compound, space group, system, functional, remark, isotropic component of the aluminum-27 hyperfine interaction [MHz], b(²⁷Al) = (A∥ − A_iso)/2 [MHz]
alpha-Al2O3, R-3c, "Ta on Al's site, charge +1, spin 1/2, about C1 symmetry, nucleus: Al with 6 O at 1.84 to 1.98 Å, 3.29 Å from the atom with the most spin", DD-PBE0 on HSE06 geometries, the isotropic part lacks core polarization, 21.2, 1.31